We ran MS-B86bl on the (100) surface of SrScAs in P4/nmm (14.9 Å film) (remark: doubtful: it includes the strain energy of another functional's geometry) and found that its surface energy is 0.7 J/m².

When a (11-20)-oriented surface of tantalum aluminum carbide (Ta2AlC) in R3m, no. 160 (film 7.7 angstroms in thickness) is calculated with DFT-PBEsol, the surface energy is 3.1 J/m².

We ran DFT (LDA) on a (10-11)-oriented surface of manganese telluride (Mn2Te3) in P63/mcm, no. 193 (film 8.1 angstroms in thickness) (remark: doubtful: it includes the strain energy of another functional's geometry) and found that its surface energy is 0.7 J/m².

When a (10-11)-oriented surface of FeCu2Al4 intermetallic in R-3m, no. 166 (film 10.5 angstroms in thickness) is calculated with DFT-PBEsol, the surface energy is 1.6 J/m².

When a (010)-oriented surface of potassium gold silver oxide (K2AuAgO4) in Amm2, no. 38 (film 8.6 angstroms in thickness) is calculated with DFT-r2SCAN, the surface energy is 0.2 J/m².

When a (10-11)-oriented surface of La6Al7 intermetallic in R-3m, no. 166 (film 5.0 angstroms in thickness) is calculated with DFT-r2SCAN, the surface energy is 1.0 J/m².

We ran DFT-PBEsol on a (11-20)-oriented surface of vanadium gallium carbide (V2GaC) in R-3m, no. 166 (film 7.3 angstroms in thickness) and found that its surface energy is 2.8 J/m².

When the (010) surface of Ta2Co3Cu3 in Cm (5.4 Å film) is calculated with DFT-PBEsol, the surface energy is 2.9 J/m².

When a (110)-oriented surface of MgYPd2 intermetallic in P4/mmm, no. 123 (film 4.8 angstroms in thickness) is calculated with DFT (LDA) (remark: doubtful: it includes the strain energy of another functional's geometry), the surface energy is 1.3 J/m².

We ran DFT-r2SCAN on a (001)-oriented surface of Ti6Co5Cu intermetallic in Immm, no. 71 (film 6.3 angstroms in thickness) (remark: doubtful) and found that its surface energy is 2.3 J/m².

When the (100) surface of Ca2Pd2Bi in C2/c (4.9 Å film) is calculated with DFT-PBEsol, the surface energy is 0.9 J/m².

We ran DFT-r2SCAN on the (010) surface of MgLa2IrO6 in P21/c (8.4 Å film) and found that its surface energy is 1.5 J/m².

We ran DFT-PBEsol on the (110) surface of InSn in I41/amd (6.9 Å film) and found that its surface energy is 0.4 J/m².

When the (11-20) surface of SrScPt2Ga2 in P-3m1 (8.8 Å film) is calculated with DFT-PBEsol, the surface energy is 1.3 J/m².

We ran MEAM (force field) on a (11-20)-oriented surface of Mn2Fe5Co intermetallic in R3m, no. 160 (film 3.6 angstroms in thickness) and found that its surface energy is 2.1 J/m².

We ran DFT (LDA) on a (10-11)-oriented surface of calcium beryllium phosphide (CaBe2P2) in P-3m1, no. 164 (film 8.7 angstroms in thickness) (remark: doubtful: it includes the strain energy of another functional's geometry) and found that its surface energy is 0.7 J/m².